Simulation summary

Crystal & Space group & Method & Remark & Result & lab value \\
\hline
Ca2BN2Cl & R-3m & PBEsol & - & density 2.49 g/cc & Ca2BN2Cl (orthorhombic): density = 2.5 g/cm³ (from X-ray cell) \\
SrCaPb & Pnma & mBJ & - & calculated Eg^dir − Eg (mBJ) 0.00 eV & - \\
Ra5O3F6 & Cm & HSE06 & - & calculated lowest direct bandgap 4.86 eV & - \\
intermetallic Rh5Ga2Sn & Pbam & r²SCAN & - & formation enthalpy -0.46 eV atom⁻¹ & - \\
K2CoPtF6 & P4/m & r²SCAN+U & - & density 5.04 g/cc; formation energy ΔEcp relative to the most competing phases 195 meV atom⁻¹ & - \\
ruthenium iridium vanadium oxide RuIrVO6 & P4_2nm & r²SCAN & - & E(lowest non-FM order) − E(FM) 27 meV per magnetic atom & - \\
Co2SrP2N & I4/mmm & r²SCAN & - & atomic volume 13.4 Å³ per atom & - \\
AgF3 & C2/c & HSE06 & - & calculated band gap Eg 2.21 eV & - \\
ZrCl3 & Cmcm & r²SCAN+D4 & - & formation enthalpy -2.06 eV atom⁻¹ & ZrCl3 (phase not stated): formation enthalpy = -171 kcal/mol (298 K) \\
Co3GeSi2 & Pmc2_1 & r²SCAN & - & formation enthalpy -0.31 eV atom⁻¹ & - \\
Ne2MoS2 & P-3m1 & GW (G₀W₀@r²SCAN) & - & calculated band gap Eg 1.76 eV & - \\
niobium cobalt germanide NbCoGe & Pnma & r²SCAN & the magnetic order is undecided & magnetic moment 0.00 μ_B/atom & - \\
intermetallic TiAuIn & F-43m & r²SCAN & - & formation enthalpy -0.38 eV atom⁻¹ & - \\
P4Se2S2 & Cmc21 & r²SCAN+D4 & - & atomic volume 27.5 Å³ per atom & - \\
silver copper fluoride AgCuF3 & Imma & r²SCAN & - & density 6.25 g/cc; cohesive energy Ec 3.43 eV atom⁻¹; electronic density of states at the Fermi level N(EF) 0.214 per eV per atom & - \\
nickel chromium oxide NiCrO4 & Cmcm & HSE06 & - & magnetic moment 0.00 μ_B/atom & - \\